Computed values

When an O atom (in C5H5MgO3; bonded to C and O; one of 2 alike) of the adsorbed product of the step O-Mg(C5H5)* + O3 → O-Mg(C5H5O3)* (earlier: MgCp2 binds at O-H and loses Cp as CpH) on hydroxylated MgO(111), with 13.1 bridging OH per nm² (coverage 1.09 per nm²) is calculated with HSE06 ΔSCF on r²SCAN+rVV10 geometries (remark: not checked against measurements; the product may have lower forms; less sure, as electrons probably drifted into a level that the hole pulls down), the core-level O 1s binding-energy shift (relative to O bonded to O in gaseous O3) is -5.43 eV. When the band of the torsion of OH bonded to Hf (one mode per cell) at the reacting site before the step Hf-O-H* + TiCl4 → Hf-O-TiCl3* + HCl (earlier: HfCl4 binds at O-H and loses Cl as HCl, then H2O replaces the grafted group's Cl with OH, releasing HCl (three times)) on α-cristobalite SiO2(101) with 4.9 single silanols per nm² (1.6 nm² cell) is calculated with rev-vdW-DF2 (remark: such values missed their lab check in r2SCAN+rVV10; less sure, as it couples to atoms that were held), the harmonic wavenumber is 419 cm-1. We ran r²SCAN on HSE06 geometries on substitutional Re on the Ga site in gallium nitride (GaN) (charge +3, spin 1/2, about Cs symmetry, nucleus: N with 1 Re at 1.88 Å and 3 Ga at 2.08 to 2.09 Å, 1.88 Å from the atom with the most spin) and found that its quadrupole coupling eQVzz/h of ¹⁴N is -0.74 MHz and its net spin on the atom (in its Voronoi cell) is 0.065 electrons. When the reaction Sn* + 4 F* + 2 Hdmae(g) → Sn vacancy + SnF2(dmae)2(g) + 2 HF(g) (dmae = 2-dimethylaminoethoxide) at a top Sn atom (originally bonded to 6 F) on (001) surface of SnF4 (periodic surface cell, 1.65 nm² in area) is calculated with HSE06-D3(BJ)//r²SCAN+rVV10 (remark: r2SCAN+rVV10 missed its lab check on which materials etch), the overall reaction energy per atom removed is 2.90 eV. We ran ωB97M-V/C-PCM//B3LYP-D4 on the SiH2(SiH3)-SiH3 + HO2⁻ reaction in water (Si–Si bond oxidation, silicon cluster model) (multistep oxidation in 1 M etchant with 4 extra explicit solvent waters) (remark: this method missed its lab check) and found that its Gibbs energy barrier at 25 °C (largest rise from the reactants or any minimum reached first) is 48.3 kJ/mol and its log10 of the Eyring rate per bond in s⁻¹ (25 °C, 1 mol/L of etchant) is 4.3. We ran DD-r²SCAN on La on Hf's site in HfO2 (space group Pca21) (net spin 2 μB at charge +1 and 1 μB at charge 0, in a metastable form at charge 0) (remark: the same atoms are lower as another defect) and found that its mass-weighted displacement ΔQ between the charge states (+1/0) is 3.19 amu^½ Å and its largest displacement of an atom between the charge states (+1/0) is 0.21 Å. We ran harmonic transition-state theory on r²SCAN+rVV10//rev-vdW-DF2 on MoO2Cl2* → MoO2Cl* + Cl* on Mo(321) precovered with 12.6 NH/nm² (slab area 1.11 × 10⁻¹⁴ cm² per cell) (remark: the same calculation in rev-vdW-DF2 missed its lab check on clean surfaces' barriers; the saddle has no imaginary mode on a rigid slab; may be too fast, as any rise to the separated fragments isn't counted) and found that its log10 of the reaction probability per collision from the gas (300 °C, if the layer doesn't block it) is 0.0. We ran r2SCAN on the bound N–vacancy pair, with the vacancy on the Si site, in tantalum disilicide (TaSi2) (space group P6222) (1 Si and 2 Ta around the nitrogen atom) and found that its Bader charge of N is -1.77 e and its Bader volume of N is 11.8 Å³. When B at the Si site with added H near the SiO2/Si(001) interface, interface structure 2 (z = 8.0 Å into Si, with z = 0 at interface 1) is calculated with HSE06 (remark: one site in one model; the passivant doesn't stay bonded at the defect; its depth differs with its charge), the net spin moment (charge state -2) is 0.00 μB. When the Si vacancy (V_Si) near the SiO2/4H-SiC(1-100) interface (distance to interface 1: 1.9 Å, within 4H-SiC, site coordination: 4 C) is calculated with HSE06 (remark: one site in one model; this method missed its lab check), the isotropic C-13 hyperfine coupling of the atom with the most spin (charge state -3) is 130.4 MHz. When a Ga atom (bonded to 4 O; 3.24 Å from the defect) at an O vacancy with one H 4.2 Å away (charge -1; as H on metal; the missing O was bonded to 2 In, 1 Ga and 1 Zn; the metals nearest to the vacant site are In at 1.6 Å, In at 2.0 Å, Zn at 2.2 Å, Ga at 3.3 Å and Ga at 3.4 Å) in am-InGaZnO4 is calculated with LAK on r²SCAN geometries (remark: such values missed their lab check; a learned potential made the glass; metals trap two of the electrons, and in HSE06 such forms are almost never as stable as charge +1), the quadrupole coupling C_Q of ⁷¹Ga is 25.2 MHz. We ran HSE06 ΔSCF on r²SCAN+rVV10 geometries on a surface O atom (bonded to H and 2 Al, and to Ru of the adsorbate; donating 2 H bonds to O; level with the adsorbate-free surface's top heavy atom; one of 2 alike) beside the adsorbed product of the step O-H* + RuCp2 → O-Ru(C5H5)* + CpH on hydroxyl-terminated α-Al2O3(0001) at a bridging OH coverage of 15.3 nm⁻² (surface coverage 0.73 nm⁻²) (remark: its lab check passed, but had no case like this; the product may have lower forms) and found that its core-level O 1s binding-energy shift (relative to the substrate's own line) is 1.66 eV.